## α-cristobalite SiO2(101) with 4.9 Si-CH3 per nm², etch step (*O)3Si(CH3) + H2O(g) → (*O)2Si(CH3)(OH) + *OH (H2O breaking the Si-O back bond), 1.63 nm² cell
HSE06-D3(BJ)//r²SCAN+rVV10 results
remark: r2SCAN+rVV10 missed its lab check on barriers; a lower path may exist
forward barrier from the adsorbed state: 1.85 eV
TS energy relative to isolated reactants: 1.52 eV
activation energy of the reverse reaction: 0.44 eV
overall energy barrier (largest rise from any state to a later one): 1.85 eV

## H-passivated Si(100)-(2×1), each dimer atom bonded to one H, reaction Si-H* + SiMe3Cl → Si-Cl* + SiHMe3 (ligand's swap with surface hydrogen), 1.18 nm² cell
ωB97M-V//r²SCAN+rVV10 results
remark: not checked against measurements; the saddle covers only part of the step
Ea (relative to the adsorbed state): 1.63 eV
ETS relative to separated reactants: 1.24 eV
ΔE‡_rev (adsorbed products): 1.37 eV
overall energy barrier including desorption (largest rise from any state to a later one): 1.63 eV